First-principles data

RuCoPdNi [Pmmm], -3% biaxial strain in the (001) plane by DFT (PBE) -> V/N 12.6 Å³ per atom
ordered Sn$_{0.3}$Ge$_{0.3}$Si$_{0.4}$ [Imm2], -0.75% strain applied along the [010] axis by r²SCAN+rVV10 -> theoretical E$_{g}$ 0.00 eV
Ba2FeNbO6 [Amm2], -0.8% biaxial strain in the (001) plane by DFT (PBE) -> V/N 13.5 Å³ per atom
Pt2Cu2InAl [P-6m2] by DFT (PBEsol) -> theoretical E$_{g}$ 0.00 eV
ordered Hg$_{0.5}$Zn$_{0.5}$Te [P3m1] by r²SCAN+D3(BJ) (remark: doubtful: it includes the strain energy of another functional's geometry) -> enthalpy of formation -0.34 eV atom⁻¹
PbSi7C5Ge3 [Pm] by DFT (PBEsol) -> electronic density of states near the Fermi level (within about 0.4 eV) 0.199 states/eV per atom
NiPd [P$\bar{3}$m1] by LAK -> enthalpy of formation 0.10 eV atom⁻¹
Nb$_{2}$CN [P4/mmm], +3% strain applied along the [100] axis by DFT (r2SCAN) -> electronic density of states near the Fermi level (within about 0.2 eV) 0.441 states/eV per atom, ⟨v$_{F}$⟩ 7.919 10⁵ m/s, strain energy 12.76 meV per atom, stress along the uniaxial loading direction (positive for tension) 11.92 GPa
Cr3Se4 [C2/m], spins ferromagnetic by DFT (PBEsol) -> V/N 18.6 Å³ per atom
In$_{3}$GaNAs$_{3}$ [Pmm2] by PBEsol+D3 (remark: doubtful: it includes the strain energy of another functional's geometry) -> enthalpy of formation -0.07 eV atom⁻¹
H4CuO2Cl2 [C2/m] by DFT (PBE) (remark: not the ground state) -> maximum atom-resolved spin moment 0.619 Bohr magnetons
WHfS$_{2}$Te$_{2}$ [P3m1], lattice parameters set to WMoS$_{2}$Te$_{2}$ values by rVV10 -> electronic density of states near the Fermi level (within about 0.2 eV) 0.565 states/eV per atom
MgCdS2 [P3m1] by DFT (PBE) (remark: without LO-TO splitting) -> top zone-centre optical mode 316 cm-1
ordered Mg$_{0.6}$Zn$_{0.4}$S [Immm], uniaxially strained by -3% along [010], zero transverse strain by DFT (PBEsol) -> theoretical E$_{g}$ 1.15 eV
InGaNSb [P3m1] by DFT (PBEsol) -> V/N 20.0 Å³ per atom
ordered Ge$_{0.125}$Si$_{0.875}$C [R3m], -1% strain applied along the [0001] axis by DFT (PBE) -> average Poisson strain 0.093 %
TiTaAl$_{2}$ [Amm2], +2% (010) biaxial strain, out-of-plane dimension fixed by DFT (PBEsol) -> mean nearest-neighbour distance 2.797 Å, shortest bond length from Al to its first coordination sphere 2.791 Å, longest Al bond length in the first coordination shell 2.921 Å
FePdCo2 [I4/mmm], +1.2% biaxial strain in the (001) plane by CHGNet 0.3.0 (machine-learned potential) -> V/N 12.4 Å³ per atom
CoAgCu$_{2}$Al$_{6}$ [P3m1], -1.6% strain applied along the [0001] axis by DFT (PBEsol) -> electronic density of states near the Fermi level (within about 0.2 eV) 0.197 states/eV per atom, stress along the uniaxial loading direction (positive for tension) -4.348 GPa
Ga$_{6}$PAs$_{5}$ [Cm], (001)-plane biaxial strain: -2.25% by r²SCAN+D3(BJ) -> conduction-band effective mass 0.06 m_e
aluminum nitride, (11$\bar{2}$0)-plane biaxial strain: +1.6% by PBE+D3 -> strain energy 6.740 meV per atom, mean in-plane stress (negative in compression) 6.305 GPa
Rh [Fm-3m] by DFT (PBE) -> D$_{calc}$ 12.17 g/cc, mean nearest-neighbour distance 2.708 Å, lattice parameter a 3.830 Å, ⟨d$_{NN}$⟩ (Rh site, 12-fold coordination) 2.708 Å [lab value: density = 12.44 g/cm³ (fcc, 293 K), a = 3.804 Å (cF4)]
Ir2B3 [C2/m], +1.5% uniaxial strain along [001] by MS2 -> electronic density of states near the Fermi level (within about 0.2 eV) 0.307 states/eV per atom
MnNbO$_{4}$ [Cmmm] by DFT (PBEsol) (remark: not the ground state) -> enthalpy of formation -2.30 eV atom⁻¹
Ca2TiPbO6 [P4/mmm] by TPSS -> V/N 13.5 Å³ per atom
Zn$_{7}$Cu$_{3}$ [C2] by PET-OMat-S (machine-learned potential) -> enthalpy of formation -0.07 eV atom⁻¹
NaCl-type cadmium selenide, uniaxially strained by +3.6% along [111], zero transverse strain by PW91 -> theoretical E$_{g}$ 0.00 eV [lab value: unstrained CdSe (phase not stated): band gap = 1.7 eV (bulk macrocrystals)]
ordered Ge$_{0.375}$Si$_{0.625}$ [C2/c] by DFT (PBE) -> lattice parameter a 7.885 Å, cell parameter along the b axis 11.15 Å, lattice parameter c 8.818 Å, D$_{calc}$ 3.432 g/cc, mean nearest-neighbour distance 2.390 Å, conventional unit cell angle β 116.6 deg
TaFeAl$_{10}$ [P312] by DFT (PBE) -> theoretical E$_{g}$ 0.00 eV
Gd$_{2}$ScAlO$_{6}$ [P4/mmm] by MACE-MPA-0 (machine-learned potential) -> enthalpy of formation -3.27 eV atom⁻¹
InGa3Se3S [P3m1], +1.5% shear strain between [11-20] and [0001] by PBE+D3(BJ) -> mean nearest-neighbour distance 2.488 Å, shortest bond length from Se to its first coordination sphere 2.485 Å, longest Se bond length in the first coordination shell 2.607 Å
ordered GaTe$_{0.5}$S$_{0.5}$ [R$\bar{3}$m] by WC -> electronic density of states near the Fermi level (within about 0.2 eV) 0.426 states/eV per atom, ⟨v$_{F}$⟩ 8.606 10⁵ m/s